DFT results

HSE06 ΔSCF on r²SCAN+rVV10 geometries predicts that a surface Zn atom (bonded to 3 O, and to Cl of the adsorbate; 1.3 Å below the adsorbate-free surface's top heavy atom) beside intact adsorbed AlCl3 on hydroxyl-covered wurtzite-type ZnO(0001) bearing 5.6 bridge-bonded OH groups per square nanometer (coverage 0.92 per nm²) (remark: its lab check passed, but had no case like this; the slab has an unscreened polarization field; partly dissociated, with a bond stretched by over 18%; the slab's own field lowers the top's lines by roughly 0.2 eV against the substrate's; its calibration, in a metal, may not carry over; at best metastable, as a reacted form is lower; a bond of the surface opens) has a Zn 2p3/2 binding energy (referenced to the vacuum level of the adsorbate-free surface, calibrated to one measured line) of 1024.66 eV.